First-principles data

1. PbFCl-type BaFCl, on the lattice of BaFBr: DFT-PBEsol (remark: without LO-TO splitting) highest zone-center phonon frequency 260 cm⁻¹
2. Nb₂SSeTe₂ [P3m1, #156], +0.5% biaxial strain in the (0001) plane: r²SCAN+rVV10 density of states within about 0.4 eV of the Fermi level 0.727 states/eV per atom, energy relative to the unstrained cell 0.720 meV/atom, mean in-plane stress, positive in tension 0.855 GPa
3. G-phase MnAl₁₂, at 10 GPa: LAK density of states within about 0.4 eV of the Fermi level 0.221 states/eV per atom
4. Co₂Fe₂Ni₃ [Cm, #8], on the lattice of Co2Pd2Ni3: DFT-PBEsol density of states within about 0.2 eV of the Fermi level 1.158 states/eV per atom, spin polarisation near the Fermi level -70.62 %, largest spin moment on one atom 2.785 μB
5. MnAuIn [I4mm, #107]: PET-OMat-S (machine-learned potential) bulk modulus 73 GPa
6. K2SrCd2Te4 [C2/m]: DFT-r2SCAN formation energy -1.15 eV per atom
7. PbHg5S4Se2 [P3m1], on the lattice of PbCd5S4Se2: DFT-HSE06 calculated smallest direct gap 0.391 eV
8. PdGe₂ [Cmce, #64], +4.5% uniaxial strain along [001]: SG4 density of states within about 0.4 eV of the Fermi level 0.375 states/eV per atom